Calculated properties

We ran r2SCAN meta-GGA on a Ga atom (bonded to 4 O; 3.80 Å from the defect) (the lower in shift of 2 such) at interstitial H (charge +1; as a hydroxyl; nearest metals Ga at 2.4 Å, Ga at 2.4 Å, Ga at 2.5 Å, Ga at 2.5 Å and Ga at 2.6 Å) in Ga2O3 in the amorphous phase (remark: not checked against measurements; a learned potential made the glass; without the cell's charged background, about 0.2 eV higher per unit of positive charge; with the core hole its sign may differ) and found that its initial-state contribution to the Ga 1s binding energy shift from the average over Ga atoms in the defect-free film is -0.03 eV and its initial-state ΔBE(Ga 1s) vs. the same atom without the defect is 0.22 eV.
We ran r2SCAN meta-GGA on a Ga atom (bonded to 4 O; 2.62 Å from the defect) (the higher in shift of 2 such) at interstitial H (charge -1; as H on metal; nearest metals Zn at 1.7 Å, Ga at 1.7 Å, Ga at 2.6 Å, Ga at 2.6 Å and Ga at 3.3 Å) in amorphous Ga-Zn oxide (Ga:Zn = 5:1) (remark: not checked against measurements; a learned potential made the glass; usually not the lowest form at this charge; without the cell's charged background, about 0.2 eV higher per unit of positive charge; with the core hole its sign may differ) and found that its initial-state contribution to the Ga 1s binding energy shift from the average over Ga atoms in the defect-free film is 0.03 eV and its initial-state ΔBE(Ga 1s) vs. the same atom without the defect is -0.08 eV.